We ran PBEsol on Ga2AlInO6 in R3, rhombohedral (remark: doubtful: it includes the strain energy of another functional's geometry) and found that its enthalpy of formation is -2.22 eV per atom.